DFT results

Ba2PdAu (P4/mmm) by r²SCAN -> unscreened Drude plasma frequency ħω_p 3.97 eV, lowest bare plasma energy over all polarisations 3.68 eV, lowest plasmon frequency 1.14 eV, width of the transparency window above the plasmon 0.00 eV, fraction of incident sunlight absorbed by an opaque specimen 53 %, T_vis of a 10 nm film 31 %
LaNiRhGa2 (P4/nmm) by r²SCAN -> unscreened Drude plasma frequency ħω_p 3.72 eV, lowest bare plasma energy over all polarisations 2.82 eV, lowest plasmon frequency 12.70 eV, plasmonic quality factor −ε_1/ε_2 at 633 nm 0.08, fraction of incident sunlight absorbed by an opaque specimen 39 %, T_vis of a 10 nm film 24 %
ZnAuPt6 (#123) by r²SCAN -> unscreened Drude plasma frequency ħω_p 5.74 eV, lowest bare plasma energy over all polarisations 5.67 eV, plasmonic quality factor −ε_1/ε_2 at 633 nm 0.75, fraction of incident sunlight absorbed by an opaque specimen 26 %, T_vis of a 10 nm film 21 %, width of the hyperbolic frequency range 0.00 eV
In5Sr3 (#63) by r²SCAN -> unscreened Drude plasma frequency ħω_p 2.54 eV, lowest bare plasma energy over all polarisations 1.82 eV, lowest plasmon frequency 10.93 eV, fraction of incident sunlight absorbed by an opaque specimen 43 %, T_vis of a 10 nm film 18 %, width of the hyperbolic frequency range 0.00 eV
Ga2IrTi3 (#123) by r²SCAN -> unscreened Drude plasma frequency ħω_p 4.07 eV, lowest bare plasma energy over all polarisations 3.50 eV, lowest plasmon frequency 15.16 eV, plasmonic quality factor −ε_1/ε_2 at 633 nm 0.06, fraction of incident sunlight absorbed by an opaque specimen 41 %, T_vis of a 10 nm film 22 %
Y2Cu5Zn5 (Pmmm) by r²SCAN -> unscreened Drude plasma frequency ħω_p 5.56 eV, lowest bare plasma energy over all polarisations 5.11 eV, lowest plasmon frequency 12.71 eV, plasmonic quality factor −ε_1/ε_2 at 633 nm 1.6, fraction of incident sunlight absorbed by an opaque specimen 29 %, T_vis of a 10 nm film 49 %
Ni5P4 (P63mc) by r²SCAN -> unscreened Drude plasma frequency ħω_p 2.43 eV, lowest bare plasma energy over all polarisations 2.21 eV, fraction of incident sunlight absorbed by an opaque specimen 46 %, T_vis of a 10 nm film 24 %, average imaginary part of the interband relative permittivity (800–2500 nm) 33
AlRu6Zr5 (#71) by r²SCAN -> unscreened Drude plasma frequency ħω_p 3.77 eV, lowest bare plasma energy over all polarisations 3.51 eV, lowest plasmon frequency 13.37 eV, fraction of incident sunlight absorbed by an opaque specimen 47 %, T_vis of a 10 nm film 21 %, width of the hyperbolic frequency range 0.00 eV
PdPaSi (#156) by r²SCAN -> unscreened Drude plasma frequency ħω_p 2.70 eV, lowest bare plasma energy over all polarisations 2.03 eV, lowest plasmon frequency 7.90 eV, plasmonic quality factor −ε_1/ε_2 at 633 nm 0.05, fraction of incident sunlight absorbed by an opaque specimen 45 %, T_vis of a 10 nm film 25 %
ZnFe2W (#225) by r²SCAN -> unscreened Drude plasma frequency ħω_p 3.39 eV, lowest plasmon frequency 16.68 eV, fraction of incident sunlight absorbed by an opaque specimen 42 %, T_vis of a 10 nm film 20 %, average imaginary part of the interband relative permittivity (800–2500 nm) 38
Pd3AgS4 (#84) by r²SCAN -> unscreened Drude plasma frequency ħω_p 1.57 eV, lowest bare plasma energy over all polarisations 1.45 eV, lowest plasmon frequency 19.61 eV, fraction of incident sunlight absorbed by an opaque specimen 59 %, T_vis of a 10 nm film 32 %, width of the hyperbolic frequency range 0.00 eV
SrRh2IrGa4 (R-3m) by r²SCAN -> unscreened Drude plasma frequency ħω_p 3.95 eV, lowest bare plasma energy over all polarisations 1.41 eV, lowest plasmon frequency 15.95 eV, fraction of incident sunlight absorbed by an opaque specimen 47 %, T_vis of a 10 nm film 29 %, width of the hyperbolic frequency range 0.00 eV
Ba8RhPt3 (R-3m) by r2SCAN+rVV10 -> unscreened Drude plasma frequency ħω_p 2.48 eV, lowest bare plasma energy over all polarisations 2.30 eV, lowest plasmon frequency 6.53 eV, fraction of incident sunlight absorbed by an opaque specimen 57 %, T_vis of a 10 nm film 46 %, width of the hyperbolic frequency range 0.00 eV
ReTb3B7 (#63) by r²SCAN -> unscreened Drude plasma frequency ħω_p 1.83 eV, lowest bare plasma energy over all polarisations 1.56 eV, lowest plasmon frequency 18.76 eV, fraction of incident sunlight absorbed by an opaque specimen 57 %, T_vis of a 10 nm film 32 %, width of the hyperbolic frequency range 0.00 eV
Bi2AuCa (#129) by r2SCAN+rVV10 -> unscreened Drude plasma frequency ħω_p 4.79 eV, lowest bare plasma energy over all polarisations 3.89 eV, lowest plasmon frequency 12.53 eV, plasmonic quality factor −ε_1/ε_2 at 633 nm 0.40, fraction of incident sunlight absorbed by an opaque specimen 32 %, T_vis of a 10 nm film 27 %
Ti2Be17 (P63/mmc) by r²SCAN -> unscreened Drude plasma frequency ħω_p 3.76 eV, lowest bare plasma energy over all polarisations 3.51 eV, lowest plasmon frequency 19.32 eV, plasmonic quality factor −ε_1/ε_2 at 633 nm 0.06, fraction of incident sunlight absorbed by an opaque specimen 44 %, T_vis of a 10 nm film 28 %